| formula | symmetry | case | functional | result | experiment |
|---|---|---|---|---|---|
| FePtNi2 | Pmma | (100) in-plane biaxial strain of -1.5% | GGA-PBEsol | a-axis length 5.301 Å; b 3.490 Å; unit-cell parameter c 5.084 Å; ρ 13.01 g cm⁻³; average nearest-neighbour interatomic distance 2.435 Å; shortest Pt–neighbor distance in the first coordination shell 2.542 Å | - |
| Pt2Ni2GeSi3 | Pm | -2% strain applied along the [100] axis | GGA-PBEsol | a-axis length 5.286 Å; b 3.498 Å; unit-cell parameter c 5.854 Å; ρ 10.19 g cm⁻³; average nearest-neighbour interatomic distance 2.339 Å; shortest Pt–neighbor distance in the first coordination shell 2.368 Å | - |
| Na6LiAgS4 | C2/m | - | GGA-PBEsol | a-axis length 14.04 Å; b 6.795 Å; unit-cell parameter c 6.381 Å; ρ 2.315 g cm⁻³; average nearest-neighbour interatomic distance 2.544 Å; β angle of the conventional unit cell 116.1 ° | - |
| Na2TaNbO6 | R3 | - | r²SCAN | a-axis length 5.481 Å; unit-cell parameter c 13.70 Å; ρ 5.812 g cm⁻³; average nearest-neighbour interatomic distance 2.006 Å | - |
| SrCeO3 | P3m1 | -4.5% biaxial strain in the (0001) plane | GGA-PBE | a-axis length 3.688 Å; unit-cell parameter c 6.366 Å; ρ 6.106 g cm⁻³; average nearest-neighbour interatomic distance 2.290 Å; shortest Ce–neighbor distance in the first coordination shell 2.193 Å; largest Ce–ligand distance in the first coordination shell 2.507 Å | unstrained SrCeO3 (orthorhombic perovskite, Pnma): density = 5.81 g/cm³ (298 K, theoretical density from lattice parameters, X-ray diffraction) |
| CdCo3O4 | R-3c | - | PBE+U | a-axis length 8.219 Å; unit-cell parameter c 9.497 Å | - |
| Cd2AsBr | - | isolated sheet | GGA-PBE | a-axis length 4.510 Å; average nearest-neighbour interatomic distance 2.670 Å; out-of-plane distance between the outermost atoms 3.934 Å | - |
| SnSiO4 | Cmmm | -1.5% biaxial strain in the (100) plane | GGA-PBEsol | a-axis length 6.321 Å; b 6.340 Å; unit-cell parameter c 2.913 Å; ρ 5.997 g cm⁻³; average nearest-neighbour interatomic distance 1.833 Å; shortest O–neighbor distance in the first coordination shell 1.767 Å | - |
| Ga2AlSb3 | Imm2 | at 1.5 GPa | GGA-PBE | a-axis length 4.369 Å; b 13.06 Å; unit-cell parameter c 6.138 Å; ρ 5.040 g cm⁻³; average nearest-neighbour interatomic distance 2.663 Å; shortest Ga–neighbor distance in the first coordination shell 2.662 Å | - |
| NbMoTe4 | Pmma | at 2 gigapascals | rVV10 | a-axis length 13.65 Å; b 3.635 Å; unit-cell parameter c 6.287 Å; ρ 7.444 g cm⁻³; average nearest-neighbour interatomic distance 2.769 Å; mean Te-site bond distance (CN = 3) 2.787 Å | - |
| Ge2SSe | Pmn21 | - | rev-vdW-DF2 | a-axis length 3.789 Å; b 10.82 Å; unit-cell parameter c 4.354 Å; ρ 4.771 g cm⁻³; average nearest-neighbour interatomic distance 2.513 Å; shortest S–neighbor distance in the first coordination shell 2.444 Å | - |
| CoNi3Si8 | Cmmm | - | GGA-PBEsol | a-axis length 7.577 Å; b 10.67 Å; unit-cell parameter c 3.794 Å; ρ 4.976 g cm⁻³; average nearest-neighbour interatomic distance 2.301 Å; shortest Si–neighbor distance in the first coordination shell 2.287 Å | - |
| WReS4 | P21/m | at 1 gigapascals | r2SCAN+D3(BJ) | a-axis length 5.668 Å; b 3.172 Å; unit-cell parameter c 12.04 Å; ρ 7.705 g cm⁻³; average nearest-neighbour interatomic distance 2.381 Å; shortest W–neighbor distance in the first coordination shell 2.383 Å | - |
| TiVO4 | P-421m | - | GGA-PBEsol | a-axis length 4.558 Å; unit-cell parameter c 5.764 Å; ρ 4.515 g cm⁻³; average nearest-neighbour interatomic distance 1.893 Å; shortest Ti–neighbor distance in the first coordination shell 1.919 Å; largest Ti–ligand distance in the first coordination shell 1.985 Å | - |
| WTeO3Se3 | Cmm2 | at 4 GPa | DFT-LDA | a-axis length 7.653 Å; b 7.512 Å; unit-cell parameter c 5.905 Å; ρ 5.834 g cm⁻³; average nearest-neighbour interatomic distance 2.077 Å; shortest W–neighbor distance in the first coordination shell 1.731 Å | - |
| NaLiS2 | P63/mmc | - | GGA-PBEsol | a-axis length 4.136 Å; unit-cell parameter c 10.34 Å; ρ 2.039 g cm⁻³; average nearest-neighbour interatomic distance 2.427 Å | - |